Computed values

Crystal, Symmetry, Case, Theory, Calculated minimum direct energy gap [eV]
triclinic In₂AlGaB₂N₆, P1, at 1.5 GPa, hybrid DFT (HSE06), 3.197
tetragonal Hf₂N₂O, I4/mmm, -, OFR2, 2.320